Simulation summary

ordered GaMo0.5W0.5O4F (P-4m2) / GGA-PBEsol (remark: doubtful: the cell and its end members may not have kept one structure) / GaMoO4F–GaWO4F mixing energy (P4/nmm endmembers as reference): 0.040 meV/atom